DFT results

IrCoCeB2C (F222) was studied in MACE-MPA-0 (machine-learned potential), where its mixing energy relative to CeIr2B2C and CeCo2B2C in the I4/mmm structure equals -30.41 meV atom⁻¹.